First-principles data

According to r2SCAN meta-GGA, Y2Ru3Pd (R-3m) has an intensity reflection coefficient at 450 nm of 60 %, an intensity reflection coefficient at 550 nm of 69 %, an intensity reflection coefficient at 633 nm of 68 % and an intensity reflection coefficient at 650 nm of 68 %. At the r2SCAN meta-GGA level, Zr3Zn3Al2 (Cmcm) shows an intensity reflection coefficient at 450 nm of 41 %, an intensity reflection coefficient at 550 nm of 47 %, an intensity reflection coefficient at 633 nm of 53 % and an intensity reflection coefficient at 650 nm of 55 %. At the r2SCAN+rVV10 level, AuAlBr5 (C2/c) shows an intensity reflection coefficient at 450 nm of 11 %, an intensity reflection coefficient at 550 nm of 9 %, an intensity reflection coefficient at 633 nm of 16 % and an intensity reflection coefficient at 650 nm of 17 %. According to r2SCAN meta-GGA, NdCoGe3 (I4mm) has an intensity reflection coefficient at 450 nm of 52 %, an intensity reflection coefficient at 550 nm of 59 %, an intensity reflection coefficient at 633 nm of 58 % and an intensity reflection coefficient at 650 nm of 58 %. At the r2SCAN meta-GGA level, Hf3CoPd2Al3 (P-62m) shows an intensity reflection coefficient at 450 nm of 49 %, an intensity reflection coefficient at 550 nm of 60 %, an intensity reflection coefficient at 633 nm of 56 % and an intensity reflection coefficient at 650 nm of 55 %. At the r2SCAN meta-GGA level, Sc3RuAl2 (P4/mmm) shows an intensity reflection coefficient at 450 nm of 52 %, an intensity reflection coefficient at 550 nm of 55 %, an intensity reflection coefficient at 633 nm of 57 % and an intensity reflection coefficient at 650 nm of 57 %. According to r2SCAN meta-GGA, ordered Hf0.25Ti0.75Mn (P4/mmm) has an intensity reflection coefficient at 450 nm of 40 %, an intensity reflection coefficient at 550 nm of 38 %, an intensity reflection coefficient at 633 nm of 39 % and an intensity reflection coefficient at 650 nm of 39 %. According to r2SCAN meta-GGA, Zr2Pd3 (I4/mmm) has an intensity reflection coefficient at 450 nm of 37 %, an intensity reflection coefficient at 550 nm of 35 %, an intensity reflection coefficient at 633 nm of 42 % and an intensity reflection coefficient at 650 nm of 43 %. According to r2SCAN meta-GGA, LaYRhIr (F-43m) has an intensity reflection coefficient at 450 nm of 44 %, an intensity reflection coefficient at 550 nm of 48 %, an intensity reflection coefficient at 633 nm of 52 % and an intensity reflection coefficient at 650 nm of 53 %. According to r2SCAN meta-GGA, niobium (Nb) has an intensity reflection coefficient at 450 nm of 59 %, an intensity reflection coefficient at 550 nm of 54 %, an intensity reflection coefficient at 633 nm of 54 % and an intensity reflection coefficient at 650 nm of 55 %. According to r2SCAN meta-GGA, Y2RhCu (P4/mmm) has an intensity reflection coefficient at 450 nm of 41 %, an intensity reflection coefficient at 550 nm of 42 %, an intensity reflection coefficient at 633 nm of 55 % and an intensity reflection coefficient at 650 nm of 57 %. According to r2SCAN meta-GGA, Au2RhIn (I-4m2) has an intensity reflection coefficient at 450 nm of 45 %, an intensity reflection coefficient at 550 nm of 50 %, an intensity reflection coefficient at 633 nm of 51 % and an intensity reflection coefficient at 650 nm of 51 %. At the r2SCAN meta-GGA level, La2Rh3IrSn4 (P-4m2) shows an intensity reflection coefficient at 450 nm of 44 %, an intensity reflection coefficient at 550 nm of 48 %, an intensity reflection coefficient at 633 nm of 47 % and an intensity reflection coefficient at 650 nm of 47 %. At the r2SCAN meta-GGA level, Zr3Ni2RhAl3 (P-62m) shows an intensity reflection coefficient at 450 nm of 54 %, an intensity reflection coefficient at 550 nm of 58 %, an intensity reflection coefficient at 633 nm of 58 % and an intensity reflection coefficient at 650 nm of 59 %. At the r2SCAN meta-GGA level, Ta3MnB7 (Cmcm) shows an intensity reflection coefficient at 450 nm of 54 %, an intensity reflection coefficient at 550 nm of 59 %, an intensity reflection coefficient at 633 nm of 62 % and an intensity reflection coefficient at 650 nm of 63 %. At the r2SCAN meta-GGA level, LaPdGa2 (Cmmm) shows an intensity reflection coefficient at 450 nm of 44 %, an intensity reflection coefficient at 550 nm of 52 %, an intensity reflection coefficient at 633 nm of 59 % and an intensity reflection coefficient at 650 nm of 61 %.